Simulation summary

- hexagonal molybdenum nitride (MoN) in #194, (10-10) facet, 12.3 Å film: PET-OMAD-S (machine-learned potential) γ_surf 1.9 J m-2
- WMoSe3Te in P3m1, neutral Se vacancy (site 3 of 3), 24-atom cell, from the pure elements: DFT (PBE) (remark: doubtful: it includes the strain energy of another functional's geometry) ΔEf 2.7 eV
- tetragonal lithium barium nitride (Li₄BaN₂) in #141: DFT (PBEsol) hole effective mass (harmonic mean over directions) 1.986 m_0, isotropic shear modulus μ (Hill approximation) 21.35 GPa, isotropic Young's modulus in the Voigt–Reuss–Hill (VRH) scheme 56.39 GPa, c11 117.6 GPa, c12 9.70 GPa
- rhombohedral Ge1 Si1 Sn2 in #160: PET-OMat-S (machine-learned potential) lowest zone-center optical phonon frequency (negative if imaginary) 46.58 cm^-1
- monoclinic tin germanide (Sn₃Ge₇) in #8, Sb at the Sn position (next to 2 Ge and 2 Sn), 11.1% Sb: DFT (PBE) unit-cell edge length a 14.12 Å, b-axis length 4.270 Å, length of lattice vector c 10.52 Å, mean dopant–neighbour distance over the 4 closest atoms 2.776 Å, relative change in volume per atom 0.819 %
- tetragonal nickel oxide (NiO₂) in #87, (110) facet, 20.0 Å film: DFT (PBEsol) γ_surf 0.8 J m-2
- (10-10) 2H-SiC surface in #186, 10.7 Å film, hydrogen-capped: HSE06@PBE theoretical band gap 3.7 eV [experimental value: bulk SiC (2H, P63mc): band gap 3.2 eV]
- CuAlTe2 in I-42d, (110) surface, 6.5 Å film: PET-OMAD-S (machine-learned potential) γ_surf 0.3 J m-2
- monoclinic Ge4 Se3 Sn2 Te3 in #8: DFT (PBEsol) excess enthalpy over a mechanical mixture of Cm SnGe₂Te₃ and Cm SnGe₂Se₃ 11.28 meV per atom
- aluminum nitride (AlN), (11-20) thin film, about 8 Å thick, with In for the outermost Al: DFT (PBEsol) IP 5.0 eV
- tetragonal K3 Na1 Nb2 O12 Ta2 in #115: DFT (PBE) highest Γ-point phonon frequency of the simulation cell 885.3 cm^-1
- TiSe in Pnma: DFT (PBE) density of states within about 0.4 eV of the Fermi energy 0.652 states/eV per atom
- trigonal S2 Se1 Zn3 in #156: GLLB-SC theoretical minimum direct energy gap 2.840 eV
- monoclinic Ge4 S2 Se1 Te1 in #6, 2D sheet, 2 layers: rev-vdW-DF2 cleaving energy 0.6 J m-2
- CsCl-type CsAu in Pm-3m, (110) surface, 12.4 Å film: DFT (PBEsol) IP 3.8 eV [experimental value: CsAu (Pm-3m): ionisation energy 4 eV (photoemission threshold)]
- orthorhombic yttrium fluoride (YF₃) in #62, (010) facet, 10.4 Å film: SCAN IP 9.6 eV